First-principles data

r2SCAN+rVV10 gives Mo4Co2NiPt in Pmm2 (remark: doubtful: it includes the strain energy of another functional's geometry) an energy of formation of 0.02 eV/atom.
HSE06 gives BaHgSn in No. 194 (remark: doubtful: it includes the strain energy of another functional's geometry) an energy of formation of -0.67 eV/atom.
HSE06 predicts that Al5Ga3P4As4 in No. 8 has an energy of formation of -0.36 eV/atom.
SevenNet-l3i5 (machine-learned potential) gives HfNi4Cd in No. 216 an energy of formation of -0.39 eV/atom.
SevenNet-l3i5 (machine-learned potential) predicts that BaAsF in No. 63 (remark: doubtful: it relaxed to a cell whose proportions differ from the given one's by over 8%) has an energy of formation of -2.31 eV/atom.
HSE06 gives NaCu2LaP2 in No. 164 (remark: doubtful: it includes the strain energy of another functional's geometry) an energy of formation of -0.83 eV/atom.
r2SCAN gives GaVS4 in No. 30 an energy of formation of -0.63 eV/atom.
HSE06 predicts that UAgGa in No. 194 (remark: doubtful: it includes the strain energy of another functional's geometry) has an energy of formation of -0.29 eV/atom.
LDA predicts that RePt2SSe5 in No. 156 has an energy of formation of -0.27 eV/atom.
SevenNet-l3i5 (machine-learned potential) predicts that In5GaAs3Sb3 in Pmm2 has an energy of formation of -0.17 eV/atom.
MS1 gives Pb2HfSnO6 in No. 225 (remark: doubtful: it includes the strain energy of another functional's geometry) an energy of formation of -2.01 eV/atom.
MACE-MPA-0 (machine-learned potential) gives TiPd2Co in No. 123 an energy of formation of -0.45 eV/atom.
LDA gives A15 V3Sn an energy of formation of -0.10 eV/atom. When V3Sn (Pm-3n) is measured, the formation enthalpy is -66.9 kJ/mol (cubic, 298 K).
LDA gives SrCa3Cu4 in No. 156 (remark: doubtful: it includes the strain energy of another functional's geometry) an energy of formation of 0.00 eV/atom.
r2SCAN predicts that Cs2NbBr2I4 in No. 139 has an energy of formation of -1.42 eV/atom.
LDA predicts that RbCuF6 in No. 148 has an energy of formation of -1.78 eV/atom.
SevenNet-0 (machine-learned potential) gives IrCo3Ni2 in Amm2 an energy of formation of 0.05 eV/atom.
PBEsol predicts that Fe2Sn in No. 164 (spins ferromagnetic) has an energy of formation of 0.12 eV/atom.
r2SCAN predicts that Sr2AuP in No. 160 has an energy of formation of -1.01 eV/atom.
BEEF-vdW predicts that BaPdPb3 in No. 107 has an energy of formation of -0.44 eV/atom.
r2SCAN predicts that Ag3AuSb4Te4 in No. 2 (P-1 order with 50% unlike pairs) (remark: doubtful: it includes the strain energy of another functional's geometry) has an energy of formation of -0.02 eV/atom.
r2SCAN predicts that RbAg3Br6 in No. 65 has an energy of formation of -0.80 eV/atom.
r2SCAN gives Sn3P4 in No. 215 an energy of formation of 0.04 eV/atom.
PET-OMat-S (machine-learned potential) gives MnNi3 in No. 194 an energy of formation of -0.10 eV/atom.